First-principles data

compound  symmetry  system  method  shortest Cl-Mo distance [Å]  displacement of Cl off the lattice site [Å]
molybdenum  Im-3m, cubic  Si-Cl complex formed by replacing two Mo atoms with one Si and one Cl, 108-site cell, d_pair = 3.25 Å, site-to-site distance 3.15 Å, 2 host neighbors in common  DFT-r2SCAN  2.49  0.47